Simulation summary

Crystal & Symmetry & System & Method & Remark & Result \\
\hline
Ti2MoReRh2C3 & No. 186 & - & r2SCAN & - & enthalpy of formation -0.48 eV per atom \\
Na6LiAl3Ge2O12 & Pc & (010) surface & r2SCAN & perhaps lowered by a distortion & surface formation energy 0.99 J/m^2 \\
Ca(HSO4)2 & P-1 & (011) surface & r2SCAN+rVV10 & - & surface formation energy 0.30 J/m^2 \\
Rh2GeSb(110) surface & No. 26 & - & r2SCAN & - & surface formation energy 1.28 J/m^2 \\
Y7TiGeW7O32 & No. 1 & - & r2SCAN+U & - & enthalpy of formation -2.85 eV per atom \\
ThMgSbN & R-3m & - & r2SCAN & another defect is cheaper & minimum swap energy ΔE_swap over pairs of unlike atoms 4.89 eV \\
PrFeGe2 & P-1 & - & r2SCAN & 4f moments left out & net spin moment 0.00 μ_B/atom \\
ordered CuGa0.75Al0.25Te2(110) surface & No. 81 & - & r2SCAN+rVV10 & - & surface formation energy 0.51 J/m^2 \\